InGa₇Te₃Se₅ (P3m1, trigonal), +3% biaxial (0001) strain at constant perpendicular cell length | HSE06+D3 | computed smallest direct gap 0.748 eV | energy relative to the unstrained cell 14.27 meV/atom | mean in-plane stress, positive in tension 2.703 GPa
PtLi₈ (I4/mmm, tetragonal) | SOGGA11 | volume 15 Å³/atom
Ti₃Cu₅Al₂ (P4/mmm, tetragonal) | SevenNet-0 (machine-learned potential) | bulk modulus 120 GPa
PdSBr (C2/m, monoclinic), +3% biaxial (001) strain at constant perpendicular cell length | GW (G0W0@PBE) | computed smallest direct gap 1.683 eV
Co5NiAl6 (Cmmm) | r²SCAN | volume 11 Å³/atom
MgCu₂I₄ (I4̄2m, tetragonal) | PBEsol | bulk modulus 21 GPa
Sn3S2Se2Te2 (P-3m1), P3m1 order with 17% unlike pairs | r²SCAN+D3(BJ) | density 5.665 g/cm³ | mean distance to the nearest neighbour 2.723 Å | lattice constant a 3.856 Å | lattice constant c 37.94 Å
PbMg₄S₃Se₂ (Imm2, orthorhombic), in the PbCd₄S₃Se₂ lattice | r²SCAN+rVV10 | mean electron mass 1.31 m_e
Rb₃NiO₂ (P4₂/mnm, tetragonal), ferromagnetic order | SCAN | largest spin moment on one atom 0.865 μB
NdAgSeTe (R3̄m, rhombohedral) | PBEsol | volume 27 Å³/atom
Pt₃Co₃Ni₄ (P3m1, trigonal) | r²SCAN | net moment 0.9 μB/atom
Mg2SiTe4 (I-42m) | HSE06 | lattice constant a 6.623 Å | lattice constant c 11.04 Å | density 4.026 g/cm³ | mean distance to the nearest neighbour 2.595 Å
Mg2AlSi2 (Immm), +0.8% uniaxial strain along [010] | PBEsol | density of states within about 0.2 eV of the Fermi level 0.363 states/eV per atom | energy relative to the unstrained cell 0.535 meV/atom | uniaxial stress, positive in tension 1.062 GPa
La₂RhPdB₂N₂ (P4̄m2, tetragonal) | r²SCAN | density of states within about 0.4 eV of the Fermi level 0.298 states/eV per atom
SnGe₃Se₃Te (Pm, monoclinic), +2.25% shear deformation between [010] and [100] | HSE06@PBE | computed band gap 0.9 eV
C₄H₁₀N₂O₂ (Pnma, orthorhombic) | PBEsol+D3 | hole mass (harmonic mean over directions) 3.140 m_e
Ga2CrTeO8 (Cmmm), +1.2% biaxial strain in the (001) plane | LAK | net moment 0.2 μB/atom
Sc₈SnSi₃N₂ (Amm2, orthorhombic) | HSE06 | density of states within about 0.4 eV of the Fermi level 0.574 states/eV per atom
K₄Au₂PBi (Amm2, orthorhombic), under uniaxial strain of -2% in the [100] direction | DD-r²SCANH | computed smallest direct gap 1.886 eV
TiAl₅TaRe₂ (Cm, monoclinic) | PET-OMat-S (machine-learned potential) | energy of formation -0.2 eV/atom
MnIr₃ (Cmcm, orthorhombic) | LDA | density of states within about 0.4 eV of the Fermi level 0.988 states/eV per atom | largest spin moment on one atom 1.765 μB
ordered SnSe₁.₅Te₀.₅ (P3m1, trigonal) | r²SCAN+rVV10 | density 6.155 g/cm³ | mean distance to the nearest neighbour 2.833 Å | lattice constant a 3.892 Å | lattice constant c 12.38 Å | mean distance from the Sn site to its 6 nearest neighbours 2.930 Å
VRu₇ (P6̄m2, hexagonal) | PBEsol+SOC | computed band gap 0.0 eV
MgCa₂ZnO₄ (Pmm2, orthorhombic) | r²SCAN+D3(BJ) | volume 14 Å³/atom